First-principles data

trigonal Ta3TiW2C3 (space group No. 156) by MACE-MPA-0 (machine-learned potential) (remark: doubtful: the cell is unstable against strain in DFT) -> Voigt–Reuss–Hill shear modulus 96.36 GPa, Young's modulus (Voigt–Reuss–Hill average) 256.7 GPa, elastic constant C11 449.8 GPa, elastic constant C12 161.9 GPa, elastic constant C13 155.8 GPa, elastic constant C33 444.8 GPa
trigonal ZrGe2O6 (space group No. 162) by rigid-ion Morse (force field) -> Voigt–Reuss–Hill shear modulus 150.5 GPa, Young's modulus (Voigt–Reuss–Hill average) 379.8 GPa, elastic constant C11 485.9 GPa, elastic constant C12 173.4 GPa, elastic constant C13 175.7 GPa, elastic constant C33 385.2 GPa
hexagonal Y4InGaN2 (space group No. 187) by MACE-MPA-0 (machine-learned potential) -> Voigt–Reuss–Hill shear modulus 45.87 GPa, Young's modulus (Voigt–Reuss–Hill average) 115.0 GPa, elastic constant C11 137.9 GPa, elastic constant C12 47.29 GPa, elastic constant C13 45.60 GPa, elastic constant C33 145.7 GPa
Sc3AuGa3Ge2 (space group P-62m) by MACE-MPA-0 (machine-learned potential) -> Voigt–Reuss–Hill shear modulus 33.91 GPa, Young's modulus (Voigt–Reuss–Hill average) 91.17 GPa, elastic constant C11 126.5 GPa, elastic constant C12 85.66 GPa, elastic constant C13 73.04 GPa, elastic constant C33 164.7 GPa
tetragonal W5Mo3 (space group No. 123) by HSE06 -> Voigt–Reuss–Hill shear modulus 161.5 GPa, Young's modulus (Voigt–Reuss–Hill average) 414.3 GPa, elastic constant C11 580.6 GPa, elastic constant C12 185.1 GPa, elastic constant C13 188.4 GPa, elastic constant C33 575.4 GPa
ScAuIn5 (space group P4/mmm) by PET-OMAD-S (machine-learned potential) -> Voigt–Reuss–Hill shear modulus 12.30 GPa, Young's modulus (Voigt–Reuss–Hill average) 34.72 GPa, elastic constant C11 84.27 GPa, elastic constant C12 48.91 GPa, elastic constant C13 60.10 GPa, elastic constant C33 83.20 GPa
Ca2AlNbO6 (space group Fm-3m) by BEEF-vdW -> Voigt–Reuss–Hill shear modulus 102.0 GPa, Young's modulus (Voigt–Reuss–Hill average) 255.0 GPa, elastic constant C11 300.6 GPa, elastic constant C12 105.0 GPa, elastic constant C44 104.8 GPa
Cd3HgSeS3 (space group Ima2) by MACE-MPA-0 (machine-learned potential) -> Voigt–Reuss–Hill shear modulus 13.87 GPa, Young's modulus (Voigt–Reuss–Hill average) 37.89 GPa, highest zone-center phonon frequency of the computed cell 270.3 cm^-1, relative energy E_rel (reference: Amm2 ordering) 1.522 meV atom⁻¹, polycrystalline Poisson's ratio ν (Hill average) 0.366, polycrystalline P-wave velocity 3.487 km/s
TiZr3Co4 (space group Pmmm) by MACE-MPA-0 (machine-learned potential) -> Voigt–Reuss–Hill shear modulus 32.15 GPa, Young's modulus (Voigt–Reuss–Hill average) 89.38 GPa, polycrystalline Poisson's ratio ν (Hill average) 0.390, polycrystalline P-wave velocity 4.895 km/s, speed of sound (shear waves, polycrystal) 2.076 km/s, θD^el 280.2 K
monoclinic CuBiTe (space group No. 15), with the lattice vectors of AuBiTe by r2SCAN -> Voigt–Reuss–Hill shear modulus 11.54 GPa, Young's modulus (Voigt–Reuss–Hill average) 27.66 GPa, polycrystalline Poisson's ratio ν (Hill average) 0.198, polycrystalline P-wave velocity 2.022 km/s, speed of sound (shear waves, polycrystal) 1.240 km/s, θD^el 131.9 K
monoclinic Pb4SbBr5 (space group No. 12) by SevenNet-l3i5 (machine-learned potential) -> Voigt–Reuss–Hill shear modulus 4.05 GPa, Young's modulus (Voigt–Reuss–Hill average) 10.63 GPa, polycrystalline Poisson's ratio ν (Hill average) 0.312, polycrystalline P-wave velocity 1.639 km/s, speed of sound (shear waves, polycrystal) 0.857 km/s, θD^el 83.03 K
orthorhombic CaCoF5 (space group No. 71) by SevenNet-0 (machine-learned potential) -> Voigt–Reuss–Hill shear modulus 24.78 GPa, Young's modulus (Voigt–Reuss–Hill average) 63.43 GPa, highest zone-center phonon frequency of the computed cell 441.5 cm^-1, polycrystalline Poisson's ratio ν (Hill average) 0.280, polycrystalline P-wave velocity 5.089 km/s, speed of sound (shear waves, polycrystal) 2.813 km/s